When an In2Ga2BAs5(11-20) slab in R3m (4.0 Å film) is calculated with DFT (LDA), the ionisation energy is 5.35 eV. When a Li2SnF6(001) slab in P42/mnm (18.4 Å film) is calculated with DFT-r2SCAN, the ionisation energy is 9.13 eV. We ran DFT-r2SCAN on the (110) surface of NaAlSe2 in I-42d (4.7 Å film) and found that its ionisation energy is 5.71 eV. When a Rb2KRhCl6(10-10) slab in P-3m1 (12.1 Å film) is calculated with sX-LDA, the ionisation energy is 6.81 eV.